Relaxed structures from a DFT study of interstitial C at the coincidence interface of NiAl(110) with N-terminated wurtzite AlN(000-1)

They can include metastable forms and reference structures, such as a clean host or a free molecule. Learned potentials proposed many of the starting structures, and made any amorphous part.

A periodic cell (Al98CN44Ni54), relaxed in r2SCAN with the first 38 atoms held:
197
Lattice="0 8.0993 0 -11.4542 0 0 0.2327 -0.3445 24.4566" pbc="T T T"
N -10.831 3.317 20.547
N -6.683 7.758 20.545
N -9.78 0.406 20.621
N -1.451 1.138 20.65
N -4.585 1.871 20.622
N -7.696 2.583 20.568
N -2.509 4.079 20.589
N -5.62 4.825 20.615
N -8.712 5.543 20.612
N -0.382 6.274 20.596
N -3.549 7.023 20.559
Al -2.155 5.847 21.09
Al -3.206 0.655 21.216
Al -6.334 1.389 21.159
Al -9.443 2.183 21.192
Al -1.115 2.923 21.241
Al -10.458 5.036 21.162
Al -5.301 6.611 21.161
Al -0.059 -0.08 21.291
Al -4.247 3.633 21.283
Al -7.349 4.309 21.256
Al -8.4 7.311 21.261
Ni -6.362 7.704 23.45
Ni -9.267 3.592 23.529
Ni -3.523 7.71 23.565
Al -10.706 1.596 23.739
Al -7.821 1.606 23.709
Al -4.938 1.633 23.685
Al -2.098 1.623 23.724
Ni -6.432 3.643 23.675
Ni -0.684 3.629 23.657
Ni -3.584 3.658 23.727
Al -7.819 5.661 23.746
Ni -9.199 7.661 23.707
Ni -0.631 7.693 23.741
Al -10.674 5.668 23.791
Al -4.978 5.652 23.759
Al -2.094 5.662 23.805
Al -10.911 3.97 1.224
Al -8.073 3.97 1.227
Al -8.02 8.026 1.218
Al -5.206 8.038 1.174
Al -2.358 8.033 1.223
Ni -9.476 1.929 1.27
Ni -0.912 1.945 1.289
Ni -6.62 1.973 1.262
Ni -3.775 1.976 1.287
Al -5.208 3.982 1.264
Al -2.332 3.983 1.254
Ni -9.458 6.001 1.321
Ni -6.628 5.987 1.332
Ni -3.792 6.01 1.302
Ni -0.891 6.004 1.299
Al -10.906 8.023 1.262
Ni -6.604 8.023 3.233
Ni -3.762 8.024 3.239
Al -10.94 1.948 3.271
Al -8.057 1.945 3.27
Al -5.178 1.947 3.263
Al -2.334 1.948 3.285
Ni -9.5 3.972 3.263
Ni -6.617 3.972 3.307
Ni -3.752 3.971 3.314
Ni -0.914 3.967 3.279
Al -10.935 5.99 3.305
Al -8.053 5.994 3.32
Al -5.184 5.996 3.321
Al -2.335 5.994 3.313
Ni -9.488 8.023 3.276
Ni -0.926 8.019 3.257
Ni -9.54 1.926 5.249
Ni -6.574 1.936 5.222
Ni -3.737 1.948 5.287
Ni -0.936 1.944 5.304
Al -10.954 3.963 5.314
Al -8.075 3.966 5.284
Al -5.17 3.969 5.332
Ni -9.529 5.977 5.32
Ni -6.601 5.966 5.342
Al -10.962 8.011 5.265
Al -8.042 8 5.258
Al -5.157 8.005 5.281
Al -2.345 8.012 5.321
Al -2.323 3.97 5.375
Ni -3.74 5.976 5.355
Ni -0.919 6.001 5.357
Al -8.027 1.946 7.134
Ni -9.545 -0.098 7.203
Ni -6.566 -0.096 7.241
Ni -0.887 -0.078 7.327
Al -5.173 1.948 7.283
Al -10.969 1.958 7.323
Ni -9.501 3.918 7.299
Ni -6.639 3.987 7.307
Al -8.081 5.983 7.31
Ni -3.754 -0.091 7.386
Al -2.358 1.935 7.386
Ni -0.911 3.949 7.445
Ni -3.782 3.978 7.437
Al -10.924 5.933 7.392
Al -5.2 5.995 7.398
Al -2.318 5.975 7.422
Al -8.006 0.009 9.075
Ni -9.355 1.924 9.08
Ni -6.676 2.05 9.14
Al -10.872 -0.12 9.335
Al -5.277 -0.07 9.371
Al -2.26 -0.132 9.372
Ni -3.926 1.942 9.432
Ni -0.907 1.854 9.383
Ni -10.828 3.801 9.44
Al -2.34 3.913 9.45
Al -8.199 3.97 9.369
Al -5.328 4.047 9.38
Ni -9.478 5.945 9.382
Ni -0.777 5.904 9.5
Ni -3.754 5.984 9.497
Ni -6.833 6.096 9.483
C -9.287 0.555 10.485
Ni -3.714 -0.139 11.194
Ni -0.723 -0.038 11.288
Al -5.777 2.002 11.297
Al -10.227 2.08 11.31
Ni -0.881 3.408 11.307
Ni -3.984 3.843 11.31
Ni -6.862 4.274 11.282
Al -10.73 5.241 11.302
Al -8.414 7.048 11.281
Al -2.542 1.821 11.45
Al -2.233 5.889 11.407
Al -5.286 6.109 11.353
N -3.168 0.764 13.093
N -6.262 1.455 13.066
N -9.53 2.194 13.095
N -8.38 7.293 13.125
N -0.097 -0.026 13.188
N -1.154 2.934 13.246
N -7.35 4.369 13.186
N -10.487 5.172 13.173
N -5.279 6.575 13.197
N -4.216 3.662 13.275
N -2.154 5.878 13.283
Al -7.731 2.62 13.621
Al -9.8 0.408 13.671
Al -10.856 3.4 13.75
Al -8.71 5.537 13.74
Al -3.529 7.084 13.737
Al -6.636 7.799 13.679
Al -1.399 1.153 13.796
Al -4.552 1.917 13.784
Al -2.498 4.119 13.801
Al -5.623 4.798 13.777
Al -0.409 6.352 13.786
N -9.777 0.393 15.589
N -7.703 2.59 15.569
N -10.818 3.356 15.647
N -8.734 5.548 15.631
N -3.536 7.057 15.643
N -6.66 7.776 15.591
N -1.452 1.142 15.673
N -4.569 1.869 15.659
N -2.491 4.095 15.699
N -5.617 4.817 15.668
N -0.398 6.296 15.678
Al -0.057 -0.041 16.23
Al -6.33 1.425 16.196
Al -9.437 2.147 16.183
Al -1.113 2.906 16.235
Al -4.24 3.638 16.237
Al -7.365 4.347 16.195
Al -10.472 5.109 16.232
Al -2.154 5.857 16.231
Al -5.288 6.584 16.199
Al -8.404 7.314 16.189
Al -3.193 0.699 16.254
N -0.071 -0.018 18.13
N -3.199 0.722 18.142
N -6.325 1.445 18.096
N -9.444 2.168 18.087
N -1.122 2.914 18.125
N -4.253 3.653 18.13
N -7.368 4.379 18.103
N -10.475 5.124 18.126
N -2.157 5.873 18.135
N -5.294 6.601 18.1
N -8.416 7.332 18.092
Al -9.781 0.422 18.712
Al -1.448 1.165 18.736
Al -4.586 1.903 18.711
Al -7.706 2.625 18.672
Al -10.824 3.355 18.665
Al -2.505 4.099 18.692
Al -5.628 4.84 18.701
Al -8.726 5.575 18.701
Al -0.396 6.318 18.692
Al -3.55 7.057 18.67
Al -6.676 7.785 18.658

A periodic cell (Al98CN44Ni54), relaxed in r2SCAN with the first 38 atoms held:
197
Lattice="0 8.0993 0 -11.4542 0 0 0.2327 -0.3445 24.4566" pbc="T T T"
N -10.831 3.317 20.547
N -6.683 7.758 20.545
N -9.78 0.406 20.621
N -1.451 1.138 20.65
N -4.585 1.871 20.622
N -7.696 2.583 20.568
N -2.509 4.079 20.589
N -5.62 4.825 20.615
N -8.712 5.543 20.612
N -0.382 6.274 20.596
N -3.549 7.023 20.559
Al -2.155 5.847 21.09
Al -3.206 0.655 21.216
Al -6.334 1.389 21.159
Al -9.443 2.183 21.192
Al -1.115 2.923 21.241
Al -10.458 5.036 21.162
Al -5.301 6.611 21.161
Al -0.059 -0.08 21.291
Al -4.247 3.633 21.283
Al -7.349 4.309 21.256
Al -8.4 7.311 21.261
Ni -6.362 7.704 23.45
Ni -9.267 3.592 23.529
Ni -3.523 7.71 23.565
Al -10.706 1.596 23.739
Al -7.821 1.606 23.709
Al -4.938 1.633 23.685
Al -2.098 1.623 23.724
Ni -6.432 3.643 23.675
Ni -0.684 3.629 23.657
Ni -3.584 3.658 23.727
Al -7.819 5.661 23.746
Ni -9.199 7.661 23.707
Ni -0.631 7.693 23.741
Al -10.674 5.668 23.791
Al -4.978 5.652 23.759
Al -2.094 5.662 23.805
Al -10.904 3.975 1.222
Al -8.066 3.975 1.226
Al -8.015 8.032 1.22
Al -5.201 8.044 1.177
Al -2.349 8.04 1.23
Ni -9.471 1.934 1.268
Ni -6.613 1.978 1.264
Ni -3.77 1.98 1.296
Ni -0.905 1.952 1.295
Al -5.201 3.987 1.268
Al -2.328 3.989 1.256
Ni -9.453 6.007 1.321
Ni -6.625 5.992 1.335
Ni -3.786 6.019 1.296
Ni -0.883 6.01 1.301
Al -10.899 8.029 1.264
Ni -6.599 8.025 3.24
Ni -3.754 8.039 3.24
Al -10.921 1.963 3.281
Al -8.045 1.958 3.273
Al -5.17 1.961 3.277
Al -2.328 1.964 3.296
Ni -9.486 3.983 3.252
Ni -6.612 3.984 3.31
Ni -3.743 3.989 3.324
Ni -0.897 3.981 3.276
Al -10.919 6.007 3.31
Al -8.052 6.009 3.323
Al -5.172 6.009 3.316
Al -2.318 6.012 3.308
Ni -9.479 8.037 3.286
Ni -0.901 8.039 3.273
Ni -6.573 1.967 5.238
Al -10.919 -0.055 5.306
Al -8.038 -0.063 5.272
Al -5.152 -0.061 5.279
Al -2.317 -0.056 5.309
Ni -9.501 1.957 5.262
Ni -3.732 1.977 5.322
Ni -0.913 1.967 5.306
Al -10.931 3.992 5.308
Al -8.059 3.999 5.293
Al -5.167 3.995 5.341
Ni -9.52 6.022 5.343
Ni -6.594 5.999 5.326
Ni -3.714 6.007 5.338
Al -2.3 3.995 5.368
Ni -0.89 6.032 5.357
Ni -6.578 -0.051 7.243
Al -8.004 1.989 7.184
Ni -9.476 -0.051 7.312
Ni -3.722 -0.045 7.324
Ni -0.868 -0.041 7.331
Al -10.94 1.996 7.309
Al -5.183 1.997 7.326
Ni -9.488 3.98 7.283
Ni -6.639 4.087 7.336
Al -8.079 6.044 7.303
Al -5.144 6.027 7.346
Al -2.328 1.971 7.41
Ni -3.744 3.998 7.415
Ni -0.878 3.985 7.427
Al -10.903 5.978 7.423
Al -2.29 6.013 7.409
Ni -9.4 1.964 9.096
Ni -6.717 2.218 9.187
Al -5.145 -0.082 9.271
Al -7.98 0.105 9.273
Ni -6.702 6.033 9.274
Al -2.212 -0.063 9.357
Al -10.803 -0.035 9.383
Ni -0.793 1.911 9.421
Ni -10.79 3.935 9.413
Al -2.326 3.939 9.416
Al -8.257 4.044 9.41
Al -5.266 4.072 9.401
Ni -9.436 6.142 9.428
Ni -3.933 1.974 9.496
Ni -3.684 6.015 9.487
Ni -0.805 5.961 9.499
C -6.59 7.624 10.649
Ni -3.579 -0.062 11.205
Al -6.021 1.414 11.244
Al -10.312 2.192 11.205
Ni -0.663 -0.046 11.294
Ni -0.889 3.63 11.263
Ni -3.939 3.959 11.314
Ni -6.868 4.382 11.286
Al -10.712 5.418 11.296
Al -2.242 5.913 11.431
Al -5.257 6.242 11.387
Al -8.103 6.621 11.367
Al -2.454 1.942 11.501
N -9.557 2.154 12.988
N -3.183 0.76 13.093
N -6.314 1.433 13.096
N -8.414 7.248 13.127
N -0.114 -0.048 13.194
N -1.208 2.899 13.164
N -4.236 3.657 13.246
N -7.378 4.377 13.175
N -10.514 5.158 13.173
N -2.169 5.876 13.31
N -5.281 6.567 13.261
Al -9.813 0.377 13.638
Al -7.762 2.614 13.592
Al -4.588 1.917 13.742
Al -10.891 3.373 13.694
Al -6.672 7.766 13.7
Al -1.422 1.124 13.798
Al -2.528 4.113 13.793
Al -5.633 4.793 13.772
Al -8.755 5.518 13.787
Al -0.428 6.335 13.804
Al -3.544 7.084 13.758
N -7.73 2.588 15.544
N -9.789 0.388 15.569
N -4.589 1.861 15.633
N -10.839 3.338 15.601
N -6.683 7.763 15.608
N -1.465 1.134 15.667
N -2.501 4.08 15.69
N -5.633 4.8 15.668
N -8.754 5.533 15.658
N -0.409 6.286 15.69
N -3.545 7.051 15.662
Al -0.066 -0.048 16.227
Al -3.213 0.696 16.25
Al -6.348 1.419 16.182
Al -9.455 2.138 16.171
Al -1.126 2.894 16.231
Al -4.254 3.623 16.229
Al -7.377 4.334 16.201
Al -10.494 5.087 16.232
Al -2.168 5.846 16.233
Al -5.302 6.572 16.196
Al -8.424 7.308 16.196
N -0.078 -0.022 18.127
N -3.208 0.721 18.14
N -6.335 1.443 18.087
N -9.454 2.164 18.077
N -1.126 2.908 18.119
N -4.259 3.647 18.125
N -7.375 4.371 18.105
N -10.486 5.112 18.124
N -2.165 5.865 18.136
N -5.303 6.594 18.1
N -8.43 7.328 18.096
Al -9.79 0.419 18.714
Al -1.456 1.16 18.735
Al -4.595 1.899 18.71
Al -7.714 2.619 18.672
Al -10.832 3.348 18.669
Al -2.512 4.093 18.692
Al -5.633 4.835 18.701
Al -8.735 5.569 18.7
Al -0.404 6.312 18.691
Al -3.558 7.053 18.667
Al -6.684 7.782 18.654

A periodic cell (Al98CN44Ni54), relaxed in r2SCAN with the first 38 atoms held:
197
Lattice="0 8.0993 0 -11.4542 0 0 0.2327 -0.3445 24.4566" pbc="T T T"
N -10.831 3.317 20.547
N -6.683 7.758 20.545
N -9.78 0.406 20.621
N -1.451 1.138 20.65
N -4.585 1.871 20.622
N -7.696 2.583 20.568
N -2.509 4.079 20.589
N -5.62 4.825 20.615
N -8.712 5.543 20.612
N -0.382 6.274 20.596
N -3.549 7.023 20.559
Al -2.155 5.847 21.09
Al -3.206 0.655 21.216
Al -6.334 1.389 21.159
Al -9.443 2.183 21.192
Al -1.115 2.923 21.241
Al -10.458 5.036 21.162
Al -5.301 6.611 21.161
Al -0.059 -0.08 21.291
Al -4.247 3.633 21.283
Al -7.349 4.309 21.256
Al -8.4 7.311 21.261
Ni -6.362 7.704 23.45
Ni -9.267 3.592 23.529
Ni -3.523 7.71 23.565
Al -10.706 1.596 23.739
Al -7.821 1.606 23.709
Al -4.938 1.633 23.685
Al -2.098 1.623 23.724
Ni -6.432 3.643 23.675
Ni -0.684 3.629 23.657
Ni -3.584 3.658 23.727
Al -7.819 5.661 23.746
Ni -9.199 7.661 23.707
Ni -0.631 7.693 23.741
Al -10.674 5.668 23.791
Al -4.978 5.652 23.759
Al -2.094 5.662 23.805
Al -10.926 3.98 1.222
Al -8.09 3.983 1.223
Al -8.039 8.043 1.227
Al -2.379 8.05 1.23
Al -5.231 8.054 1.178
Ni -9.487 1.937 1.272
Ni -6.636 1.987 1.272
Ni -3.809 1.99 1.299
Ni -0.932 1.957 1.299
Al -5.232 3.998 1.262
Al -2.357 3.995 1.251
Ni -9.476 6.015 1.316
Ni -6.654 6.005 1.323
Ni -3.811 6.027 1.292
Ni -0.905 6.018 1.294
Al -10.923 8.04 1.272
Ni -3.816 -0.034 3.249
Ni -9.521 4.011 3.249
Ni -9.511 -0.032 3.299
Ni -6.641 -0.033 3.255
Ni -0.965 -0.038 3.284
Al -10.963 1.988 3.279
Al -8.079 1.989 3.284
Al -5.23 1.99 3.295
Al -2.391 1.988 3.29
Ni -6.655 4.023 3.31
Ni -3.81 4.013 3.309
Ni -0.949 4 3.255
Al -10.964 6.037 3.298
Al -8.087 6.043 3.315
Al -5.225 6.043 3.305
Al -2.378 6.037 3.295
Al -10.997 -0.012 5.286
Al -8.083 -0.019 5.298
Al -5.232 -0.019 5.319
Al -2.418 -0.011 5.32
Ni -9.548 2.004 5.267
Ni -6.639 2.011 5.297
Ni -3.823 2.019 5.334
Ni -1.003 2.016 5.289
Al -11.001 4.046 5.269
Al -8.111 4.033 5.287
Al -5.235 4.029 5.349
Al -2.403 4.042 5.323
Ni -6.644 6.036 5.317
Ni -9.561 6.08 5.31
Ni -3.818 6.056 5.326
Ni -0.983 6.088 5.318
Al -11.039 2.064 7.245
Ni -9.554 4.029 7.22
Ni -9.591 -0.014 7.276
Ni -6.65 -0.044 7.323
Ni -0.974 0.024 7.306
Al -8.116 2.013 7.254
Ni -6.711 4.053 7.349
Ni -1.045 4.067 7.296
Al -10.994 6.026 7.347
Al -8.129 6.087 7.296
Ni -3.836 0.021 7.401
Al -5.303 2.017 7.401
Al -2.413 2.011 7.396
Ni -3.843 4.026 7.431
Al -5.24 6.062 7.383
Al -2.41 6.078 7.378
Al -8.142 0.088 9.248
Ni -9.657 1.949 9.158
Ni -10.954 4.098 9.214
Al -10.965 -0.075 9.321
Al -8.307 4.164 9.268
Al -5.333 0.004 9.406
Al -2.303 -0.034 9.382
Ni -0.79 1.913 9.413
Al -5.374 4.037 9.398
Al -2.371 3.952 9.416
Ni -0.94 6.017 9.406
Ni -6.756 6.122 9.387
Ni -9.515 6.204 9.389
Ni -3.915 1.976 9.465
Ni -7.01 2.167 9.461
Ni -3.792 6.029 9.472
C -10.794 2.76 10.454
Ni -3.731 -0.07 11.212
Ni -0.826 3.533 11.244
Al -8.899 2.465 11.292
Ni -3.997 3.847 11.312
Ni -7 4.206 11.264
Al -10.805 5.529 11.257
Al -5.253 6.074 11.348
Al -8.115 6.486 11.289
Ni -0.7 7.775 11.306
Al -5.701 1.954 11.359
Al -2.286 5.873 11.404
Al -2.487 1.892 11.484
N -8.304 7.23 13.03
N -3.105 0.754 13.105
N -6.174 1.438 13.141
N -9.293 2.142 13.092
N -1.109 2.885 13.149
N -10.448 5.137 13.116
N -0.024 -0.053 13.153
N -7.292 4.363 13.249
N -5.229 6.56 13.193
N -4.162 3.641 13.29
N -2.122 5.863 13.287
Al -9.713 0.365 13.592
Al -10.769 3.33 13.623
Al -3.486 7.076 13.741
Al -6.588 7.772 13.677
Al -1.331 1.115 13.772
Al -4.474 1.898 13.822
Al -7.575 2.61 13.756
Al -2.438 4.096 13.786
Al -5.556 4.795 13.788
Al -8.686 5.509 13.765
Al -0.365 6.325 13.772
N -9.722 0.376 15.541
N -1.396 1.122 15.649
N -7.635 2.584 15.644
N -10.765 3.323 15.563
N -8.7 5.537 15.641
N -3.494 7.047 15.646
N -6.624 7.759 15.593
N -4.513 1.855 15.688
N -2.434 4.072 15.684
N -5.566 4.808 15.68
N -0.354 6.276 15.662
Al -0.002 -0.06 16.208
Al -6.271 1.4 16.225
Al -9.396 2.127 16.167
Al -1.055 2.885 16.212
Al -4.188 3.628 16.244
Al -7.315 4.352 16.222
Al -10.442 5.075 16.21
Al -2.112 5.84 16.22
Al -5.246 6.576 16.206
Al -8.37 7.305 16.191
Al -3.136 0.684 16.258
N -0.042 -0.03 18.114
N -3.165 0.713 18.144
N -6.295 1.433 18.113
N -9.425 2.158 18.075
N -1.09 2.903 18.107
N -4.223 3.647 18.133
N -7.343 4.379 18.117
N -10.455 5.106 18.109
N -2.132 5.862 18.126
N -5.269 6.596 18.103
N -8.397 7.327 18.091
Al -9.761 0.416 18.713
Al -1.418 1.156 18.734
Al -4.557 1.895 18.715
Al -7.686 2.618 18.669
Al -10.802 3.345 18.667
Al -2.476 4.09 18.69
Al -5.601 4.835 18.708
Al -8.711 5.57 18.702
Al -0.374 6.308 18.686
Al -3.525 7.05 18.671
Al -6.656 7.776 18.664

A periodic cell (Al98N44Ni54), relaxed in r2SCAN with the first 38 atoms held:
196
Lattice="0 8.0993 0 -11.4542 0 0 0.2327 -0.3445 24.4566" pbc="T T T"
N -10.831 3.317 20.547
N -6.683 7.758 20.545
N -9.78 0.406 20.621
N -1.451 1.138 20.65
N -4.585 1.871 20.622
N -7.696 2.583 20.568
N -2.509 4.079 20.589
N -5.62 4.825 20.615
N -8.712 5.543 20.612
N -0.382 6.274 20.596
N -3.549 7.023 20.559
Al -2.155 5.847 21.09
Al -3.206 0.655 21.216
Al -6.334 1.389 21.159
Al -9.443 2.183 21.192
Al -1.115 2.923 21.241
Al -10.458 5.036 21.162
Al -5.301 6.611 21.161
Al -0.059 -0.08 21.291
Al -4.247 3.633 21.283
Al -7.349 4.309 21.256
Al -8.4 7.311 21.261
Ni -6.362 7.704 23.45
Ni -9.267 3.592 23.529
Ni -3.523 7.71 23.565
Al -10.706 1.596 23.739
Al -7.821 1.606 23.709
Al -4.938 1.633 23.685
Al -2.098 1.623 23.724
Ni -6.432 3.643 23.675
Ni -0.684 3.629 23.657
Ni -3.584 3.658 23.727
Al -7.819 5.661 23.746
Ni -9.199 7.661 23.707
Ni -0.631 7.693 23.741
Al -10.674 5.668 23.791
Al -4.978 5.652 23.759
Al -2.094 5.662 23.805
Al -10.924 3.979 1.226
Al -8.085 3.98 1.226
Al -8.034 8.037 1.229
Al -5.225 8.049 1.183
Al -2.375 8.044 1.232
Ni -9.485 1.937 1.271
Ni -6.632 1.984 1.276
Ni -3.801 1.984 1.301
Ni -0.927 1.956 1.294
Al -5.225 3.993 1.268
Al -2.351 3.992 1.256
Ni -9.471 6.013 1.325
Ni -6.646 5.999 1.33
Ni -3.807 6.021 1.3
Ni -0.904 6.017 1.304
Al -10.919 8.034 1.272
Al -10.959 1.973 3.28
Al -8.073 1.971 3.284
Al -5.217 1.974 3.296
Al -2.38 1.973 3.294
Ni -9.517 3.995 3.255
Ni -6.647 4.007 3.315
Ni -3.791 3.999 3.321
Ni -0.944 3.991 3.27
Al -10.959 6.019 3.311
Al -8.082 6.025 3.325
Al -5.213 6.027 3.318
Al -2.364 6.023 3.315
Ni -9.508 8.047 3.303
Ni -6.633 8.049 3.26
Ni -3.803 8.049 3.257
Ni -0.954 8.048 3.276
Al -10.988 -0.044 5.291
Al -8.076 -0.05 5.302
Al -5.215 -0.044 5.327
Al -2.401 -0.042 5.329
Ni -9.543 1.963 5.26
Ni -6.625 1.982 5.29
Ni -3.804 1.996 5.336
Ni -0.991 1.98 5.284
Al -10.993 4.007 5.288
Al -8.104 4.007 5.291
Ni -9.56 6.038 5.335
Ni -6.637 6.011 5.327
Ni -3.794 6.022 5.346
Al -5.227 4.005 5.351
Al -2.368 4.012 5.367
Ni -0.961 6.045 5.361
Al -8.094 1.989 7.233
Ni -9.55 3.988 7.229
Ni -6.639 -0.059 7.329
Ni -9.585 -0.034 7.284
Ni -0.954 -0.041 7.32
Al -11.039 2.017 7.254
Al -8.124 6.072 7.311
Ni -3.811 -0.005 7.414
Al -5.281 2.004 7.401
Al -2.395 1.993 7.393
Ni -6.716 4.039 7.356
Ni -3.843 4.013 7.41
Ni -0.948 4.028 7.417
Al -10.956 5.992 7.403
Al -5.233 6.048 7.388
Al -2.384 6.04 7.405
Ni -9.601 1.992 9.081
Al -8.134 0.117 9.258
Al -8.327 4.178 9.29
Al -10.941 0.034 9.364
Al -5.32 0.017 9.409
Al -2.272 -0.04 9.387
Ni -0.879 1.997 9.362
Ni -6.97 2.187 9.422
Ni -10.835 3.995 9.405
Al -5.358 4.049 9.395
Al -2.426 3.989 9.39
Ni -0.87 5.985 9.441
Ni -6.754 6.136 9.396
Ni -9.517 6.249 9.418
Ni -3.877 1.977 9.475
Ni -3.801 6.062 9.48
Ni -3.709 -0.034 11.218
Al -8.972 2.495 11.199
Ni -0.969 3.721 11.18
Al -5.708 1.965 11.349
Ni -3.999 3.85 11.317
Ni -6.983 4.228 11.258
Al -10.765 5.485 11.279
Al -8.099 6.518 11.299
Ni -0.707 7.831 11.307
Al -2.269 5.899 11.406
Al -5.241 6.095 11.355
Al -2.392 1.899 11.495
N -9.344 2.168 13.011
N -8.315 7.247 13.037
N -3.117 0.757 13.115
N -6.193 1.448 13.129
N -1.137 2.883 13.082
N -10.458 5.151 13.139
N -0.04 -0.044 13.159
N -7.311 4.379 13.233
N -5.24 6.568 13.199
N -4.183 3.65 13.286
N -2.134 5.875 13.293
Al -9.73 0.384 13.57
Al -10.803 3.343 13.605
Al -7.609 2.623 13.709
Al -3.498 7.084 13.746
Al -6.597 7.785 13.678
Al -1.347 1.121 13.776
Al -4.488 1.904 13.812
Al -2.455 4.102 13.767
Al -5.574 4.802 13.786
Al -8.696 5.523 13.77
Al -0.378 6.336 13.776
N -9.731 0.389 15.525
N -10.784 3.327 15.546
N -1.408 1.131 15.649
N -7.657 2.591 15.611
N -8.71 5.545 15.642
N -6.634 7.767 15.592
N -4.527 1.861 15.681
N -2.443 4.075 15.671
N -5.579 4.813 15.677
N -0.365 6.285 15.665
N -3.506 7.05 15.651
Al -0.01 -0.052 16.204
Al -6.287 1.411 16.212
Al -9.41 2.135 16.159
Al -1.068 2.891 16.212
Al -4.197 3.633 16.236
Al -7.328 4.353 16.214
Al -10.453 5.079 16.203
Al -2.122 5.844 16.217
Al -5.258 6.58 16.206
Al -8.38 7.315 16.186
Al -3.15 0.69 16.256
N -0.047 -0.026 18.111
N -3.172 0.717 18.143
N -6.304 1.439 18.105
N -9.432 2.163 18.068
N -1.096 2.907 18.106
N -4.228 3.651 18.128
N -7.349 4.38 18.112
N -10.461 5.107 18.104
N -2.138 5.864 18.124
N -5.277 6.599 18.103
N -8.404 7.332 18.087
Al -9.767 0.42 18.712
Al -1.424 1.158 18.733
Al -4.564 1.899 18.712
Al -7.692 2.621 18.669
Al -10.808 3.348 18.667
Al -2.482 4.093 18.691
Al -5.608 4.837 18.706
Al -8.716 5.572 18.698
Al -0.379 6.311 18.683
Al -3.53 7.052 18.669
Al -6.662 7.781 18.662
